formula	symmetry	case	experimental value	functional	remark	result
SbVC2	R3m, no. 160	neutral antimony on the vanadium site, 28-atom cell, from the pure elements	-	MACE-MPA-0 (machine-learned potential)	doubtful: it relaxed to a cell whose proportions differ from the given one's by over 8%	E_form 1.79 eV
ZrPtS2Se2	-	I substituting for S (next to 1 Pt and 2 Zr) in a sheet, 25% I	-	PBE	doubtful	cell spin magnetic moment 0.124 Bohr magnetons; largest atomic spin magnetic moment 0.028 Bohr magnetons
ordered Mg0.5Zn0.5O	R-3m, no. 166	-	Mg0.5Zn0.5O (alloy): band gap = 4.5 eV (film)	PBE0@PBE	-	calculated widest band gap in the vicinity of the Fermi level 5.203 eV; calculated energy separation between the highest filled and lowest empty states 5.203 eV
ordered Sn0.25Ge0.5Si0.25O2	Cmm2, no. 35	neutral oxygen vacancy (next to 1 Ge, 1 Si and 1 Sn), 24-atom cell, from the pure elements	-	MACE-MPA-0+D3(BJ) (machine-learned potential)	-	E_form 4.47 eV